1. FeIn (1 1 0) (space group P4/mmm, no. 123): r2SCAN surface energy per unit area 0.89 J m⁻²
2. KGa₃Al₂SnP₆ (112̄0) (space group R3m, no. 160): r2SCAN surface energy per unit area 0.85 J m⁻²
3. Ni3Cu2P8 (space group P-1), (100) surface, no spin: r2SCAN (remark: perhaps lowered by a distortion) surface energy per unit area 0.32 J m⁻²
4. LaAgTi₂O₆ (21̄1̄3) (space group R3, no. 146): r2SCAN (remark: may be polar) surface energy per unit area 1.26 J m⁻²
5. Y₃Ta₃OsIr₄PtSb₆ (1 0 0) (space group Pmm2, no. 25): r2SCAN (remark: may be polar) surface energy per unit area 1.61 J m⁻²
6. Nb₁₂RhGe₃ (1 1 0) (space group Fm3̄, no. 202): r2SCAN surface energy per unit area 2.25 J m⁻²
7. HfTiB₄ (112̄4) (space group P6/mmm, no. 191): r2SCAN surface energy per unit area 3.28 J m⁻²
8. K2Mg4Bi2TeSe (space group P21), (12-1) surface: r2SCAN+rVV10 surface energy per unit area 0.41 J m⁻²
9. orthorhombic ruthenium ditelluride (0 0 1): r2SCAN surface energy per unit area 1.05 J m⁻²
10. NbSe₂I₂ (0 2 1) (space group C2/m, no. 12): r2SCAN+rVV10 surface energy per unit area 0.26 J m⁻²
11. NH4Ga4F12 (space group P3m1), (10-10) surface: r2SCAN (remark: perhaps lowered by a distortion) surface energy per unit area 0.18 J m⁻²
12. (S₆)(As₄O₆) (space group R3̄m, no. 166), (101̄1) surface: r2SCAN+rVV10 surface energy per unit area 0.17 J m⁻²
13. ScSiSe₃ (0001) (space group P3̄1m, no. 162): r2SCAN+rVV10 surface energy per unit area 0.14 J m⁻²
14. KHg₂AlTe₄ (1 0 0) (space group I222, no. 23): r2SCAN surface energy per unit area 0.11 J m⁻²
15. ScHfB₄ (101̄3) (space group P6/mmm, no. 191): r2SCAN surface energy per unit area 3.10 J m⁻²
16. Mg3V2O8 (space group Cmce), (130) surface: r2SCAN surface energy per unit area 0.94 J m⁻²
17. CoBO3 (space group Ama2), (111) surface: r2SCAN (remark: may be polar) surface energy per unit area 0.93 J m⁻²
18. Nb₃VO₈ (1 0 1) (space group P4̄m2, no. 115): r2SCAN surface energy per unit area 0.95 J m⁻²
19. HgBe4Te5 (space group I-4), (211) surface: r2SCAN (remark: may be polar) surface energy per unit area 0.50 J m⁻²
20. K2Ba6Cd7Sn9Ge30 (space group R3), (0001) surface: r2SCAN+rVV10 (remark: may be polar) surface energy per unit area 0.77 J m⁻²
21. Cu₂GaBS₄ (1 0 2) (space group I4̄, no. 82): r2SCAN surface energy per unit area 0.54 J m⁻²
22. ZnTi₃O₇ (145̄0) (space group R3, no. 146): r2SCAN surface energy per unit area 1.16 J m⁻²
23. stannite Cu₂HgSiTe₄ (0 0 1): r2SCAN (remark: may be polar) surface energy per unit area 0.78 J m⁻²
24. Ag₂ZnSnTeS₃ (0 0 1) (space group Cm, no. 8): r2SCAN+rVV10 surface energy per unit area 0.48 J m⁻²
25. Ni3SiO6 (space group R3), (10-17) surface: r2SCAN+U (remark: may be polar) surface energy per unit area 1.39 J m⁻²
26. CdSb₂ (2 1 0) (space group P2₁/c, no. 14): r2SCAN+rVV10 surface energy per unit area 0.42 J m⁻²
27. Na₂BiSbS₄ (1 1 0) (space group P2₁/m, no. 11): r2SCAN surface energy per unit area 0.28 J m⁻²
28. CsTlZnSiTe4 (space group Fdd2), (010) surface: r2SCAN surface energy per unit area 0.14 J m⁻²
29. Ag₂SiTe₂Se (1 0 1) (space group Cmc2₁, no. 36): r2SCAN surface energy per unit area 0.22 J m⁻²
30. ringwoodite (magnesium orthosilicate), (1 0 0) surface: r2SCAN surface energy per unit area 1.61 J m⁻²
31. Si₁₅C₁₆P (1 1 1) (space group I4̄3m, no. 217): r2SCAN surface energy per unit area 3.69 J m⁻²
32. Cr₄C₃N (0 1 2) (space group Fmm2, no. 42), spin polarization neglected: r2SCAN surface energy per unit area 3.53 J m⁻²